Simulation summary

At the DFT (PBEsol) level, Ga incorporated on the Si sublattice (site 2 of 2) in HfSnSi2O8 [I-4m2, No. 119] (sublattice concentration 1/6) shows a lattice constant a of 6.541 Å, a lattice constant c of 6.120 Å, a mean distance from the doped site to its 4 nearest neighbours of 1.808 Å and a change in volume per atom of 1.750 %.
According to DFT (PBE), a (001)-oriented wolframite-type ScTaO4 surface [P2/c, No. 13] (film thickness 10.2 Å) (remark: doubtful: it includes the strain energy of another functional's geometry) has a surface energy of 1.31 J/m².